Computed values

crystal; symmetry; system; functional; remark; result
trigonal O6RhSbTi; P312, no. 149; -; r2SCAN; -; lattice contribution to the thermal conductivity at room temperature, maximized over direction (Boltzmann equation, r2SCAN functional) 35.09 W/m·K
monoclinic ClGe2La3; C2/m, no. 12; temperature: 300; r2SCAN; "without scattering by electrons; metallic, and in good metals electrons carry most of the heat; the lattice part leaves out scattering by electrons, so may be too high"; "lattice contribution to the thermal conductivity at room temperature, maximized over direction (Boltzmann equation, r2SCAN functional) 4.42 W/m·K; isotopically pure average lattice thermal conductivity at room temperature (r2SCAN, BTE) 3.92 W/m·K; lattice contribution to the thermal conductivity along a at room temperature (Boltzmann transport, r2SCAN functional) 4.40 W/m·K; b-axis κl at room temperature obtained by solving the BTE with the r²SCAN functional 4.05 W/m·K; c-axis lattice thermal conductivity at room temperature from the Boltzmann transport equation with r2SCAN 3.42 W/m·K"
monoclinic CaSc2Te4; C2/m, no. 12; temperature: 300; r2SCAN; -; "lattice contribution to the thermal conductivity at room temperature, maximized over direction (Boltzmann equation, r2SCAN functional) 4.52 W/m·K; isotopically pure average lattice thermal conductivity at room temperature (r2SCAN, BTE) 3.34 W/m·K; r2SCAN BTE 4ph share of heat-carrying phonon scattering at room temperature 6.3 %; Λ50 at room temperature (phonon BTE, r2SCAN) 35.9 nm; lattice contribution to the thermal conductivity along a at room temperature (Boltzmann transport, r2SCAN functional) 1.99 W/m·K; b-axis κl at room temperature obtained by solving the BTE with the r²SCAN functional 4.52 W/m·K"
triclinic Mg4N4Ti; P-1, no. 2; -; r2SCAN; -; lattice contribution to the thermal conductivity at room temperature, maximized over direction (Boltzmann equation, r2SCAN functional) 14.62 W/m·K
rhombohedral C3Lu2N6; R-3c, no. 167; -; r2SCAN; -; lattice contribution to the thermal conductivity at room temperature, maximized over direction (Boltzmann equation, r2SCAN functional) 4.65 W/m·K
tetragonal Cd2GeP4Si; I-4, no. 82; -; r2SCAN; -; lattice contribution to the thermal conductivity at room temperature, maximized over direction (Boltzmann equation, r2SCAN functional) 13.29 W/m·K
rhombohedral As2BaNb2O11; R-3c, no. 167; -; r2SCAN; -; lattice contribution to the thermal conductivity at room temperature, maximized over direction (Boltzmann equation, r2SCAN functional) 1.36 W/m·K
Cu2CdSnS4; Pmn21; -; r²SCAN+rVV10; -; lattice contribution to the thermal conductivity at room temperature, maximized over direction (Boltzmann equation, r2SCAN functional) 6.19 W/m·K